First-principles data

cesium iridium sulfide (CsIrS2) [No. 160]; r2SCAN; mean atomic volume 22.5 A^3/atom
Si6GeCSn4 [No. 5]; PBEsol; lowest zone-center optical phonon frequency (negative if imaginary) 60.70 1/cm
sodium lanthanum mercury bromide (NaLaHgBr6) [No. 149], at 1 GPa; r2SCAN (remark: without LO-TO splitting); highest optical phonon frequency at Γ 166 1/cm
CsCuCl2 [P4/nmm]; r2SCAN; average electron effective mass 0.34 m0